Calculated properties

[r2SCAN+rVV10] w-GaN:Sc with Sc at 8.33% of cation sites, (0001) film biaxially strained by 0%, one Ga44Sc4N48 SQS, P reversal in 48 f.u., lowest path found, path unconstrained: volume per cation at the transition state = 23.54 Å3, lattice parameter ratio c/a of the transition-state structure = 1.651, calculated band gap (at the transition state) = 2.38 eV
[r2SCAN+rVV10] polar orthorhombic (Pca21) HfO2 with Sm on 18.8% of the cation sites and compensating vacancies on 4.69% of the O sites, cell and ions relaxed to zero stress, single Hf26Sm6O61 SQS cell (remark: the polar phase is strongly distorted): cell volume normalised by the number of cation sites = 34.49 Å3, mean displacement of the anions along the polar axis from the cubic fluorite positions = 0.184 Å
[r2SCAN+rVV10] polar orthorhombic (Pca21) Hf0.5Zr0.5O2 with Gd on 6.25% of the cation sites and compensating vacancies on 1.56% of the O sites, stress-free, one quasi-random Hf15Zr15Gd2O63 cell, lowest unconstrained path found for polarization reversal in 32 formula units (remark: 4f levels left out): volume per cation at the transition state = 33.96 Å3, calculated band gap (at the transition state) = 4.16 eV
[r2SCAN+rVV10] polar Pca2₁ Hf0.5Zr0.5O2 with cation-site fractions of 6.25% Gd and 6.25% Ta, zero stress, one Hf14Zr14Gd2Ta2O64 SQS supercell, coherent switching, oxygen moving across the cation planes, Pbcm pathway (remark: 4f levels left out): volume per cation at the transition state = 32.99 Å3, calculated band gap (at the transition state) = 4.16 eV
[r2SCAN+rVV10] antipolar Pbca-HfO2 with 3.12% of the host cations replaced by calcium and 1.56% of the oxygen sites left vacant to compensate, on a (001) polar-phase template at -2% epitaxial strain, in its own energetically favored orientation, one Hf31CaO63 quasirandom configuration: cell volume normalised by the number of cation sites = 33.05 Å3, mean of the two in-plane normal stresses (positive in tension) = -0.2 GPa
[r2SCAN+rVV10] Si-doped m-ZrO2 (P21/c), 6.25 cat% Si, on a (111) polar-phase template at -2% epitaxial strain, in its own energetically favored orientation, one Zr30Si2O64 quasirandom configuration (remark: the monoclinic phase is strongly distorted): cell volume normalised by the number of cation sites = 34.81 Å3, mean of the two in-plane normal stresses (positive in tension) = -1.6 GPa
[r2SCAN+rVV10] tetragonal (P42/nmc) HfO2 with Al on 3.12% of the cation sites and Nb on 3.12% of the cation sites, stress-free, one quasi-random Hf30AlNbO64 cell: cell volume normalised by the number of cation sites = 33.06 Å3
[r2SCAN+rVV10] non-polar orthorhombic (Pbcn) Hf0.5Zr0.5O2 where W fills 12.5% and charge-compensating vacancies fill 6.25% of the cation sites, cell and ions relaxed to zero stress, single Zr14Hf12W4O64 SQS cell: cell volume normalised by the number of cation sites = 34.47 Å3
[r2SCAN+rVV10] Sr-doped tetragonal (P42/nmc) HfO2 with Sr on 3.12% of cation sites and compensating vacancies on 1.56% of O sites, on a (111) polar-phase template at +3% epitaxial strain, in its own energetically favored orientation, one Hf31SrO63 quasirandom configuration (remark: the tetragonal cell is distorted, and is tetragonal only on average): cell volume normalised by the number of cation sites = 34.21 Å3, mean of the two in-plane normal stresses (positive in tension) = 6.5 GPa
[r2SCAN+rVV10] polar orthorhombic (Pca21) ZrO2 with La on 6.25% of the cation sites and compensating vacancies on 1.56% of the O sites, (111) film, -3% epitaxial strain, one Zr30La2O63 SQS supercell: cell volume normalised by the number of cation sites = 33.66 Å3, mean displacement of the anions along the polar axis from the cubic fluorite positions = 0.263 Å, mean of the two in-plane normal stresses (positive in tension) = -11.0 GPa
[r2SCAN+rVV10] zincblende Al0.67Sc0.33N with 6.25% Ti and 2.08% charge-compensating vacancies on the cation sublattice, cell and ions relaxed to zero stress, single Al28Sc16Ti3N48 SQS cell: cell volume normalised by the number of cation sites = 23.59 Å3
[r2SCAN+rVV10] polar orthorhombic (Pca21) ZrO2 with Gd on 6.25% of the cation sites and compensating vacancies on 1.56% of the O sites, (001) film, -2% epitaxial strain, one Zr30Gd2O63 SQS supercell: cell volume normalised by the number of cation sites = 33.49 Å3, mean displacement of the anions along the polar axis from the cubic fluorite positions = 0.264 Å, mean of the two in-plane normal stresses (positive in tension) = -9.2 GPa
[r2SCAN+rVV10] polar orthorhombic (Pca21) HfO2 with Ba on 6.25% of the cation sites and compensating vacancies on 3.12% of the O sites, cell and ions relaxed to zero stress, single Hf30Ba2O62 SQS cell: cell volume normalised by the number of cation sites = 33.76 Å3, mean displacement of the anions along the polar axis from the cubic fluorite positions = 0.294 Å
[r2SCAN+rVV10] w-AlN:Sc with Sc at 41.7% of cation sites, (0001) film, 0% epitaxial strain, one Al28Sc20N48 SQS supercell: cell volume normalised by the number of cation sites = 23.58 Å3, c-to-a ratio = 1.504, average internal cell parameter u, in units of c = 0.4005, mean of the two in-plane normal stresses (positive in tension) = 0.0 GPa
[r2SCAN+rVV10] wurtzite AlN with Hf on 6.25% of the cation sites and compensating vacancies on 2.08% of the cation sites, (0001) film at +2% biaxial strain, one quasi-random Al44Hf3N48 cell: cell volume normalised by the number of cation sites = 21.84 Å3, c-to-a ratio = 1.538, average internal cell parameter u, in units of c = 0.3919, mean of the two in-plane normal stresses (positive in tension) = 8.0 GPa
[r2SCAN+rVV10] polar orthorhombic (Pca21) Hf0.5Zr0.5O2 with La on 6.25% of the cation sites and compensating vacancies on 1.56% of the O sites, (001) layer under equibiaxial strain of 0%, one Hf15Zr15La2O63 special quasi-random cell, domain-wall-free polarization reversal through the tetragonal phase (remark: the tetragonal structure is distorted): volume per cation at the transition state = 34.27 Å3, calculated band gap (at the transition state) = 4.01 eV
[r2SCAN+rVV10] polar orthorhombic (Pca21) HfO2 with Ba on 3.12% of the cation sites and compensating vacancies on 1.56% of the O sites, (111) film at 0% biaxial strain, one quasi-random Hf31BaO63 cell, uniform polarization reversal through the tetragonal structure (remark: the tetragonal structure is distorted): volume per cation at the transition state = 33.54 Å3, calculated band gap (at the transition state) = 4.63 eV
[r2SCAN+rVV10] polar orthorhombic (Pca21) Hf0.5Zr0.5O2 with Gd on 6.25% of the cation sites and compensating vacancies on 1.56% of the O sites, (001) film, -1% epitaxial strain, one Hf15Zr15Gd2O63 SQS supercell: cell volume normalised by the number of cation sites = 33.49 Å3, mean displacement of the anions along the polar axis from the cubic fluorite positions = 0.280 Å, mean of the two in-plane normal stresses (positive in tension) = -4.6 GPa
[r2SCAN+rVV10] wurtzite-type Al0.75Sc0.25N substituted with magnesium on 6.25% of the cation sites and compensating nitrogen vacancies on 2.08% of the nitrogen sites, cell and ions relaxed to zero stress, single Al33Sc12Mg3N47 SQS cell: cell volume normalised by the number of cation sites = 22.79 Å3, c-to-a ratio = 1.537, average internal cell parameter u, in units of c = 0.3983
[r2SCAN+rVV10] Hf0.5Zr0.5O2:Ce (Pca2₁, Ce on 18.8% of cation sites), zero external stress, one special quasi-random Hf13Zr13Ce6O64 cell, domain-wall-free switching with interchange of the spacer and polar layers: volume per cation at the transition state = 34.90 Å3, calculated band gap (at the transition state) = 2.44 eV
[r2SCAN+rVV10] tetragonal (P42/nmc) HfO2 with Y on 6.25% of the cation sites and compensating vacancies on 1.56% of the O sites, clamped to the polar phase's (111) plane at +3% biaxial strain, in its own lowest orientation, one quasi-random Hf30Y2O63 cell (remark: the tetragonal cell is distorted, and is tetragonal only on average): cell volume normalised by the number of cation sites = 34.11 Å3, mean of the two in-plane normal stresses (positive in tension) = 4.4 GPa
[r2SCAN+rVV10] wurtzite Al0.83Sc0.17N with La on 12.5% of the cation sites, stress-free, one quasi-random Al34Sc8La6N48 cell, lowest unconstrained path found for polarization reversal in 48 formula units: volume per cation at the transition state = 24.47 Å3, lattice parameter ratio c/a of the transition-state structure = 1.562, calculated band gap (at the transition state) = 2.54 eV
[r2SCAN+rVV10] antipolar orthorhombic (Pbca) HfO2 with Ca on 3.12% of cation sites, compensating vacancies on 1.56% and uncompensated vacancies on 1.56% of O sites, cell and ions relaxed to zero stress, single Hf31CaO62 SQS cell: cell volume normalised by the number of cation sites = 32.97 Å3
[r2SCAN+rVV10] polar orthorhombic (Pca21) HfO2, (101) film at +2% biaxial strain, uniform polarization reversal with the polar and spacer layers swapping roles (remark: another path to the same state is lower): volume per cation at the transition state = 35.56 Å3, calculated band gap (at the transition state) = 5.54 eV
[r2SCAN+rVV10] polar Pca2₁ ZrO2 with cation-site Ga and anion-site F fractions of 12.5% and 6.25% respectively, cell and ions relaxed to zero stress, single Zr28Ga4O60F4 SQS cell: cell volume normalised by the number of cation sites = 33.83 Å3, mean displacement of the anions along the polar axis from the cubic fluorite positions = 0.214 Å
[r2SCAN+rVV10] wurtzite AlN with Li on 16.7% of the cation sites and P on 16.7% of the cation sites, stress-free, one quasi-random Al32Li8P8N48 cell: cell volume normalised by the number of cation sites = 20.37 Å3, c-to-a ratio = 1.591, average internal cell parameter u, in units of c = 0.3807
[r2SCAN+rVV10] wurtzite Ga0.75Sc0.25N with Y on 12.5% of the cation sites, stress-free, one quasi-random Ga30Sc12Y6N48 cell, uniform polarization reversal through the layered hexagonal structure: volume per cation at the transition state = 24.55 Å3, lattice parameter ratio c/a of the transition-state structure = 1.324, calculated band gap (at the transition state) = 1.80 eV
[r2SCAN+rVV10] ZrO2:Ce (Pca2₁, Ce on 6.25% of cation sites), (001) layer under equibiaxial strain of -3%, one Zr30Ce2O64 special quasi-random cell, domain-wall-free switching with interchange of spacer and polar sublayers: volume per cation at the transition state = 33.02 Å3, calculated band gap (at the transition state) = 2.63 eV
[r2SCAN+rVV10] wurtzite AlN with In on 8.33% of the cation sites, (0001) film at -1% biaxial strain, one quasi-random Al44In4N48 cell: cell volume normalised by the number of cation sites = 21.17 Å3, c-to-a ratio = 1.630, average internal cell parameter u, in units of c = 0.3784, mean of the two in-plane normal stresses (positive in tension) = -4.8 GPa
[r2SCAN+rVV10] polar orthorhombic (space group No. 29) Hf0.5Zr0.5O2 co-substituted with Gd (6.25% of cation sites) and Ge (3.12% of cation sites) plus compensating O-site vacancies (1.56% of O sites), zero stress, single Zr15Hf14Gd2GeO63 SQS, homogeneous polarization switching via the tetragonal phase (remark: 4f levels left out): volume per cation at the transition state = 33.88 Å3, calculated band gap (at the transition state) = 4.12 eV
[r2SCAN+rVV10] wurtzite AlN with La on 16.7% of the cation sites, (0001) film at +2% biaxial strain, one quasi-random Al40La8N48 cell, lowest unconstrained path found for polarization reversal in 48 formula units: volume per cation at the transition state = 24.39 Å3, lattice parameter ratio c/a of the transition-state structure = 1.553, calculated band gap (at the transition state) = 2.61 eV
[r2SCAN+rVV10] Al0.67Sc0.33N in the wurtzite structure with 2.08% of its cations and 2.08% of its nitrogen atoms removed to form compensating vacancies, stress-free, one Al31Sc16N47 SQS, most favourable unconstrained ferroelectric reversal path identified in a cell of 48 f.u.: volume per cation at the transition state = 23.32 Å3, lattice parameter ratio c/a of the transition-state structure = 1.512, calculated band gap (at the transition state) = 1.80 eV